Simulation summary

BiCa₃P (space group P6̄m2, no. 187) by HSE06@PBE => calculated band gap 0.63 eV